{"formula": "a-HfO2 with an OH site density of 6.7 sites/nm²", "case": "reaction Hf(NEtMe)4 → HfC12H32N4(H)* (in which the surface's O-H bond parts, with what it took from the surface in brackets; Hf(NEtMe)4 = tetrakis(ethylmethylamido)hafnium) at a full inhibitor layer of bis(dimethylamino)dimethylsilane (bound by SiMe2(NMe2)2 + H* → SiC4H12N* + C2H7N; 1.7 per nm²), 1.19 nm² cell, gas at 10 Pa", "xc": "transition-state theory on optB88-vdW//r2SCAN+rVV10", "remark": "not checked against measurements; a product has no bond to the surface, and might desorb; one patch of a glass that a learned potential made; with estimated vibrations", "log10(k_rev/s⁻¹) at 250 °C": 11.0}
{"formula": "CoSi2(111) terminating in a Si-Co-Si sandwich layer, without adsorbates", "case": "reaction Ru(tmm)(CO)3 → Ru(tmm)(CO)2* + CO* (with further changes of bonds; Ru(tmm)(CO)3 = tricarbonyl(trimethylenemethane)ruthenium), 1.10 nm² cell, gas at 10 Pa", "xc": "transition-state theory on r2SCAN+rVV10", "remark": "this method missed its lab check on sticking probabilities; a higher saddle may lie on the way; a lower path may exist; a lower, reacted state exists; other bonds change too", "log10(k_rev/s⁻¹) at 250 °C": 1.8}
{"formula": "bare ruthenium(0001)", "case": "reaction Si(OH)(OtBu)3 → C12H27O4Si* + H* (by O-H scission; Si(OH)(OtBu)3 = tris(tert-butoxy)(hydroxy)silane) at a full inhibitor layer of aniline (bound by aniline → C6H6N* + ½ H2; 1.9 per nm²), less one molecule per cell,, 1.57 nm² cell, gas at 10 Pa", "xc": "transition-state theory on r2SCAN+rVV10", "remark": "not checked against measurements; an unconfirmed saddle; other bonds change too; with estimated vibrations", "log10(k_rev/s⁻¹) at 250 °C": 11.2}
{"formula": "wurtzite CoO(0001) with 5.7 bridging OH per nm² (a model of native cobalt oxide)", "case": "reaction C2H5O* + H2 → EtOH + H* at a full inhibitor layer of ethanol (bound by EtOH + OH* → C2H5O* + H2O; 5.7 per nm²), 1.40 nm² cell, gas at 10 Pa", "xc": "transition-state theory on optB88-vdW//r2SCAN+rVV10", "remark": "r2SCAN+rVV10 missed its lab check on layers' densities and losses; the reference surface relaxed to a lower form; this method nearly closes the oxide's gap", "log10(k_rev/s⁻¹) at 250 °C": 10.1, "kB T² d ln k_des/dT for the gaseous product at 250 °C [eV]": 0.78, "log10 of the rate coefficient for desorption of the gaseous product in s⁻¹ at 250 °C": 10.3, "log10 of the reaction probability per impingement at T = 250 °C": -7.9}
{"formula": "bare W(110)", "case": "reaction C8H18O3P* → C8H18O2P* + O* at a full inhibitor layer of octylphosphonic acid (bound by OctPO3H2 → PC8H18O3* + ½ H2; 5.4 per nm²), 1.48 nm² cell", "xc": "transition-state theory on optB88-vdW//r2SCAN+rVV10", "remark": "r2SCAN+rVV10 missed its lab check on layers' densities and losses; an unconfirmed saddle; the products may lie far above their lowest places; the saddle covers only part of the step; with estimated vibrations", "log10(k_rev/s⁻¹) at 250 °C": 1.9}
{"formula": "bare platinum(111)", "case": "reaction HfCl4 → HfCl3* + Cl* at a full inhibitor layer of aniline (bound by aniline → aniline*; 1.8 per nm²), 1.67 nm² cell, gas at 10 Pa", "xc": "transition-state theory on optB88-vdW//r2SCAN+rVV10", "remark": "not checked against measurements; from a constrained structure, not a true saddle; the top may be a constrained point on the way into the layer; with estimated vibrations", "log10(k_rev/s⁻¹) at 250 °C": 3.7}
{"formula": "bare Cu(111)", "case": "reaction Hf(MeCp)2Me2 → Hf(MeCp)2Me* + Me* (Hf(MeCp)2Me2 = dimethylbis(methylcyclopentadienyl)hafnium) at a full inhibitor layer of butanethiol (bound by BuSH → C4H9S* + ½ H2; 6.1 per nm²), 1.48 nm² cell, gas at 10 Pa", "xc": "transition-state theory on optB88-vdW//r2SCAN+rVV10", "remark": "not checked against measurements; a higher saddle may lie on the way; a product has no bond to the surface, and might desorb; a surface atom is drawn up, over an unknown barrier; from a constrained structure, not a true saddle; the top may be a constrained point on the way into the layer; with estimated vibrations", "log10(k_rev/s⁻¹) at 250 °C": 0.8}
{"formula": "bare TiN(100)", "case": "reaction [C4H4N]* + Mo(CO)6 → [C4H4N]Mo(CO)5* + CO at a full inhibitor layer of pyrrole (bound by pyrrole → C4H4N* + ½ H2; 3.9 per nm²), 1.78 nm² cell, gas at 10 Pa", "xc": "transition-state theory on r2SCAN+rVV10", "remark": "not checked against measurements; an unconfirmed saddle; other bonds change too; with estimated vibrations", "log10(k_rev/s⁻¹) at 250 °C": 8.8}